DFT results

Q: What does r2SCAN give for interstitial P diffusion in NbAl3 (I4/mmm, tetragonal) (highest-lying saddle configuration for diffusion in 3D, phosphorus neighboured by 4 Al and 2 Nb, host aluminum dislodged from lattice sites)?
A: The vibrational energy ħω of P in the fixed host (lower of two modes across the path) is 39 meV and the vibrational energy ħω of P in the fixed host (higher of two modes across the path) is 58 meV.

Q: What does r2SCAN ΔSCF on r2SCAN+rVV10 geometries give for a surface O atom (bonded to 3 Al; 2.4 Å below the adsorbate-free surface's top heavy atom) beside reacted HfCl4 (split into Cl3Hf (on F) and Cl (on Al)) on fluorinated α-Al2O3(1-102) surface with terminal and bridging F densities of 8.2 and 8.2 per nm² (areal coverage of 0.82 per square nanometer) (remark: its lab check passed, but had no case like this; the surface is metastable, as it has a lower form; other products may be lower)?
A: The core-level O 1s binding energy (from the vacuum level of the adsorbate-free surface, calibrated to one measured line) is 539.95 eV, the core-level O 1s binding-energy shift (relative to the substrate's own line) is -1.20 eV, the initial-state part of the O 1s shift (relative to the substrate's own line) is -1.55 eV and the final-state (screening) part of the O 1s shift (relative to the substrate's own line) is 0.35 eV.

Task: estimate the HSE06 (relaxed in HSE06) result for interstitial H in amorphous In-W-O with an In/W atomic ratio of 5/1 (remark: a learned potential made the glass; not checked against measurements; in r2SCAN it would probably ionise first at some sites).
Answer: standard deviation over sites of the lowest single-hop barrier (charge -1, from H on metal to a hydroxyl) 0.41 eV and standard deviation over sites of the lowest single-hop barrier (charge -1, H moves among the metals) 0.23 eV

Task: estimate the ωB97M-V/SMD//B3LYP-D4 result for the third intermediate in the aqueous cleavage of the Si-N bond of Si(NHSiH3)F2-NHSiH3 (a cluster model of silicon nitride) by water (helped by NH3) (3 further explicit waters, etchant at 1 mol/L, associative path; at this point: adduct).
Answer: Si-N Wiberg bond order (bond to the leaving group) 0.34, intrinsic atomic orbital charge on the central Si 1.86 e, intrinsic atomic orbital charge on the leaving N -0.94 e and Si-O Wiberg bond order (new bond) 0.86

Task: estimate the PBE0-D3(BJ)/SMD//B3LYP-D4 result for the aqueous cleavage of the Si-H bond of Si-H on the dimer of a nine-atom cage cut from Si(100) and capped with H (a cluster model of silicon) by HF2⁻ with NH4⁺ (3 further explicit waters, etchant at 1 mol/L, its parts already together, associative path) (remark: this method missed its lab check).
Answer: Gibbs energy of the reactant complex relative to the separated reactants (25 °C) 27.5 kJ/mol, Gibbs energy of the intermediate relative to the separated reactants (adduct, 25 °C) 65.6 kJ/mol, Gibbs energy of the second transition state relative to the separated reactants (Si-H breaks and H transfer, 25 °C) 112.5 kJ/mol and Gibbs energy of the product complex relative to the separated reactants (25 °C) 5.1 kJ/mol

Q: What does RPBE on rescaled rev-vdW-DF2 geometries give for Ag substituting for one Si atom at a depth of 4.5 Å in Mo/Si-terminated tetragonal MoSi2(110) (remark: the same calculation in rev-vdW-DF2 missed its lab check on pure metals; run without spin, though it may be magnetic)?
A: The substitution energy (Ag taken from solid Ag, Si returned to solid Si) is 3.12 eV.

Task: estimate the rev-vdW-DF2 result for adsorbed SiH4 on Si-terminated TaSi2(10-12) carrying 15.7 pre-adsorbed F per nm² (A = 1.53 nm²) (remark: the surface itself rearranges; the layer rearranges into a lower form than its reference; an adsorbed state may be short-lived; it may split as it lands; the layer has a lower arrangement that the search missed; the search may have missed a lower arrangement of the layer; may include a further rebuilding of the surface).
Answer: longest Si-H bond length within the adsorbate 1.52 Å

Q: What does r2SCAN+rVV10 give for an As dangling bond, one As, one Ga and one In backbond, near the Al2O3/In0.5Ga0.5As(001) interface with As-terminated In0.5Ga0.5As (1.4 Å into the In0.5Ga0.5As from interface 2, the lower As-terminated (001) face of In0.5Ga0.5As against Al2O3, total charge 0, reaction: among the atoms of As-Cl + H2O, a step that breaks As-Cl, Al-O, Al-O and O-H and forms As-O, O-H, O-Al, Al-Cl and Al-O) (remark: one path at one site in one model; an end point may not be fully relaxed; the path dips below its start; not checked against measurements)?
A: The reaction energy (final less initial state) is 1.36 eV.

Q: What does ωB97M-V/SMD//B3LYP-D4 with no outer waters give for [Ga(H2O)6]3+ + C6H18N4 = [Ga(C6H19N4)(OH)(H2O)2]3+ + 3 H2O (aqueous) (ligand, in any protonation state: triethylenetetramine) (remark: this method missed its lab check; the method's mean absolute error on like measurements is 9.3 log units)?
A: The log10 of the binding constant at 25 °C is 35.4 and the standard Gibbs energy of reaction at 25 °C is -202.3 kJ/mol.

Task: estimate the r2SCAN on HSE06 geometries result for a Mg–Mg defect pair (Mg_Hf–Mg_Hf) in ferroelectric orthorhombic HfO2 (spin-1/2 center with charge -1 and roughly C1 symmetry) (remark: this charge is never the stable one; the electron may be partly the host's own).
Answer: net spin on all the Hf atoms -0.01 electrons, net spin on all the Mg atoms 0.01 electrons and net spin on all the O atoms 1.00 electrons

Q: What does r2SCAN give for an In atom (bonded to 5 O; 3.40 Å from the defect) at an O vacancy holding two H (charge 0; as two H on metals; the missing O was bonded to 2 In and 1 Zn; nearest metals Zn at 1.9 Å, In at 2.2 Å, In at 2.4 Å, Zn at 3.2 Å and In at 3.4 Å) in amorphous In-Zn-O with In:Zn = 5:1 (remark: such values missed their lab check, which had only other elements; a learned potential made the glass; the structure isn't a minimum in HSE06)?
A: The quadrupole coupling C_Q of ¹¹⁵In is -240 MHz and the field-gradient asymmetry η is 0.55.

Task: estimate the PBEsol on r2SCAN geometries result for one impact of a neutral 25 eV Ar atom on initially bare W(110), after adding 14.2 F per nm² (incident along the normal, on a line that passes 1.68 Å from F 1.6 Å above the top and 1.37 Å from F 1.3 Å above the top, slab at 0 K, at the moment of the greatest force on the projectile) (remark: not checked against measurements; one trajectory, not a mean).
Answer: potential energy (relative to the slab at rest and the projectile far away) 13.82 eV

Q: What does harmonic transition-state theory on rev-vdW-DF2 give for (CH3)3CNH2* → CH3C(CH2)(CH3)NH2* + H* on Rh(111) with 2.5 Me-amd per nm² (1.57 nm² cell, Me-amd: N,N'-dimethylacetamidinate) (remark: this method missed its lab check on clean surfaces' barriers; any barrier to entering the layer is left out; may be too fast, as any rise to the separated fragments isn't counted)?
A: The log10 of the reaction probability per collision from the gas (300 °C, if the layer doesn't block it) is -2.1.

Q: What does ωB97M-V//PBE0-D3(BJ) give for the gas-phase reaction NbCl5(AsH3) → NbCl5 + AsH3 (remark: not checked against measurements)?
A: The Gibbs energy of reaction at 298 K and 1 bar is -1 kJ/mol, the Gibbs energy of reaction at 500 K and 1 bar is -31 kJ/mol and the Gibbs energy of reaction at 700 K and 1 bar is -60 kJ/mol.

Task: estimate the ωB97M-V//r2SCAN+rVV10 result for trisilylamine adsorbed on hydroxylated wurtzite ZnO(0001), with 5.6 bridging OH per nm² (coverage 0.92 per nm², intact) (remark: not checked against measurements; the slab has an unscreened polarization field; at best metastable, as a reacted form is lower in r2SCAN+rVV10; a bond of the surface opens).
Answer: adsorption energy (negative if bound) -1.27 eV

Task: estimate the ωB97M-V/SMD//B3LYP-D4 result for the third transition state in the aqueous cleavage of the B-O bond of B(OH)2-OSi(OH)3 (a cluster model of borosilicate glass) by HF (no further explicit waters, etchant at 1 mol/L, associative path; at this point: B-O breaks and H transfer).
Answer: B-O Wiberg bond order (bond to the leaving group) 0.55, intrinsic atomic orbital charge on the central B 1.01 e and intrinsic atomic orbital charge on the leaving O -0.86 e